With HSE06 with spin–orbit coupling, we obtain for hole carriers in α-SrUO₄ a S (300 K, doping 1e+18 cm⁻³) of 754 μV/K, a S (300 K, doping 1e+19 cm⁻³) of 555 μV/K, a S (300 K, doping 1e+20 cm⁻³) of 358 μV/K and a S (300 K, doping 1e+21 cm⁻³) of 166 μV/K.

With HSE06 with spin–orbit coupling, we obtain for holes in BaYAuTeSe2 (Cmcm) a S (300 K, doping 1e+21 cm⁻³) of 27 μV/K.

Calculations on hole carriers in tetragonal Mg₂Ir₅B₂As (P4/mbm) with r²SCAN with spin–orbit coupling (remark: The undoped crystal's own electrons and holes change the coefficient by 10 μV/K or more up to 10²¹ per cm³ at 300 K, up to 10²¹ at 600 K and up to 10²¹ at 900 K, and the second set's often at heavier doping and lower temperature too. Those values, of which some even have their sign reversed, hang on the overlap, and on giving electrons and holes the same relaxation time. r2SCAN can close a real gap) yield a S (300 K, doping 1e+21 cm⁻³) of -2 μV/K.

Calculations on conduction electrons in 15R-ZnS with HSE06 with spin–orbit coupling yield a S (300 K, doping 1e+19 cm⁻³) of -118 μV/K.

With HSE06 with spin–orbit coupling, we obtain for conduction electrons in triclinic BaSb₂F₁₂ (P1̄) a S (300 K, doping 1e+21 cm⁻³) of -23 μV/K.

With HSE06 with spin–orbit coupling, we obtain for conduction electrons in hexagonal Ca₅P₃F (P6₃/mcm) a S (300 K, doping 1e+18 cm⁻³) of -584 μV/K, a S (300 K, doping 1e+19 cm⁻³) of -389 μV/K, a S (300 K, doping 1e+20 cm⁻³) of -212 μV/K and a S (300 K, doping 1e+21 cm⁻³) of -68 μV/K.

With r²SCAN with spin–orbit coupling, we obtain for conduction electrons in monoclinic TaVO₅ (P2₁/c) a S (300 K, doping 1e+21 cm⁻³) of -16 μV/K.

With r²SCAN with spin–orbit coupling, we obtain for conduction electrons in calciotantite (CaTa₄O₁₁) a S (300 K, doping 1e+21 cm⁻³) of -94 μV/K.

Calculations on hole carriers in monoclinic AuSb₂S₂ (P2₁/m) with r²SCAN with spin–orbit coupling (remark: The undoped crystal's own electrons and holes change the coefficient by 10 μV/K or more up to 10²¹ per cm³ at 300 K, up to 10²¹ at 600 K and up to 10²¹ at 900 K, and the second set's often at heavier doping and lower temperature too. Those values hang on the overlap, and on giving electrons and holes the same relaxation time. r2SCAN can close a real gap. HSE06 gives these bands no gap) yield a S (300 K, doping 1e+18 cm⁻³) of 2 μV/K, a S (300 K, doping 1e+19 cm⁻³) of 2 μV/K and a S (300 K, doping 1e+20 cm⁻³) of 2 μV/K.

Calculations on conduction electrons in monoclinic Li₄Ba₃Sn₈ (C2/m) with r²SCAN with spin–orbit coupling (remark: The undoped crystal's own electrons and holes change the coefficient by 10 μV/K or more up to 10²⁰ per cm³ at 300 K, up to 10²¹ at 600 K and up to 10²¹ at 900 K, and the second set's often at heavier doping and lower temperature too. Those values hang on the overlap, and on giving electrons and holes the same relaxation time. r2SCAN can close a real gap. HSE06 gives these bands no gap) yield a S (300 K, doping 1e+21 cm⁻³) of -8 μV/K.

With HSE06 with spin–orbit coupling, we obtain for electrons in Gd2S3-type Sc2O3 (Pnma) a S (300 K, doping 1e+21 cm⁻³) of -23 μV/K.

With r²SCAN with spin–orbit coupling, we obtain for conduction electrons in hexagonal MoNiP₂ (P6₃/mmc) (remark: The undoped crystal's own electrons and holes change the coefficient by 10 μV/K or more up to 10²¹ per cm³ at 300 K, up to 10²¹ at 600 K and up to 10²¹ at 900 K, and the second set's often at heavier doping and lower temperature too. Those values hang on the overlap, and on giving electrons and holes the same relaxation time. r2SCAN can close a real gap. HSE06 gives these bands no gap) a S (300 K, doping 1e+18 cm⁻³) of -1 μV/K, a S (300 K, doping 1e+19 cm⁻³) of -1 μV/K, a S (300 K, doping 1e+20 cm⁻³) of -1 μV/K and a S (300 K, doping 1e+21 cm⁻³) of -2 μV/K.

Calculations on conduction electrons in trigonal La₆MgGe₂S₁₄ (P3) with HSE06 with spin–orbit coupling yield a S (300 K, doping 1e+21 cm⁻³) of -34 μV/K.

With HSE06 with spin–orbit coupling, we obtain for conduction electrons in tetragonal CaCuTeF (P4/nmm) a S (300 K, doping 1e+18 cm⁻³) of -610 μV/K, a S (300 K, doping 1e+19 cm⁻³) of -413 μV/K, a S (300 K, doping 1e+20 cm⁻³) of -223 μV/K and a S (300 K, doping 1e+21 cm⁻³) of -89 μV/K.

Calculations on hole carriers in 14H-SiC with r²SCAN with spin–orbit coupling yield a S (300 K, doping 1e+18 cm⁻³) of 602 μV/K, a S (300 K, doping 1e+19 cm⁻³) of 405 μV/K, a S (300 K, doping 1e+20 cm⁻³) of 213 μV/K and a S (300 K, doping 1e+21 cm⁻³) of 71 μV/K.

Calculations on conduction electrons in orthorhombic Y₂WO₆ (P2₁2₁2₁) with r²SCAN with spin–orbit coupling (remark: The electrons are so heavy that they may hop rather than move in bands, which the calculation assumes) yield a S (300 K, doping 1e+18 cm⁻³) of -652 μV/K, a S (300 K, doping 1e+19 cm⁻³) of -453 μV/K, a S (300 K, doping 1e+20 cm⁻³) of -255 μV/K and a S (300 K, doping 1e+21 cm⁻³) of -64 μV/K.

Calculations on holes in inverse spinel MgGa2O4 (Imma) with HSE06 with spin–orbit coupling yield a S (300 K, doping 1e+18 cm⁻³) of 670 μV/K, a S (300 K, doping 1e+19 cm⁻³) of 472 μV/K, a S (300 K, doping 1e+20 cm⁻³) of 280 μV/K and a S (300 K, doping 1e+21 cm⁻³) of 130 μV/K.

Calculations on conduction electrons in tetragonal Ti₂FePtSb₂ (I4̄2d) with HSE06 with spin–orbit coupling yield a S (300 K, doping 1e+18 cm⁻³) of -704 μV/K, a S (300 K, doping 1e+19 cm⁻³) of -506 μV/K, a S (300 K, doping 1e+20 cm⁻³) of -311 μV/K and a S (300 K, doping 1e+21 cm⁻³) of -140 μV/K.

Calculations on holes in ZrGeTeSe3 (Cmc21) with HSE06 with spin–orbit coupling yield a S (300 K, doping 1e+21 cm⁻³) of 17 μV/K.

Calculations on holes in AgCuCdSnSe4 (I-4) with HSE06 with spin–orbit coupling yield a S (300 K, doping 1e+18 cm⁻³) of 458 μV/K, a S (300 K, doping 1e+19 cm⁻³) of 278 μV/K, a S (300 K, doping 1e+20 cm⁻³) of 137 μV/K and a S (300 K, doping 1e+21 cm⁻³) of 54 μV/K.

Calculations on conduction electrons in rhombohedral BaNb₂O₃(PO₄)₂ (R3̄c) with HSE06 with spin–orbit coupling yield a S (300 K, doping 1e+18 cm⁻³) of -729 μV/K, a S (300 K, doping 1e+19 cm⁻³) of -532 μV/K, a S (300 K, doping 1e+20 cm⁻³) of -341 μV/K and a S (300 K, doping 1e+21 cm⁻³) of -175 μV/K.

With HSE06 with spin–orbit coupling, we obtain for electrons in BaNiN3 (C2/m) a S (300 K, doping 1e+18 cm⁻³) of -665 μV/K, a S (300 K, doping 1e+19 cm⁻³) of -467 μV/K, a S (300 K, doping 1e+20 cm⁻³) of -273 μV/K and a S (300 K, doping 1e+21 cm⁻³) of -103 μV/K.

With r²SCAN with spin–orbit coupling, we obtain for conduction electrons in monoclinic Ba₂Mg₂As₃ (C2/m) (remark: The undoped crystal's own electrons and holes change the coefficient by 10 μV/K or more up to 10¹⁸ per cm³ at 600 K and up to 10¹⁹ at 900 K, and the second set's often at heavier doping and lower temperature too. Those values hang on the gap, and on giving electrons and holes the same relaxation time. r2SCAN usually makes a gap too narrow) a S (300 K, doping 1e+21 cm⁻³) of -8 μV/K.

With HSE06 with spin–orbit coupling, we obtain for conduction electrons in rhombohedral Sb₂SiTe₄ (R3̄m) a S (300 K, doping 1e+20 cm⁻³) of -97 μV/K.